Calculated properties

At the DFT (PBEsol) level, the (110) surface of SnSiO4 in C2221 (5.1 Å film) shows an ionization potential of 8.25 eV.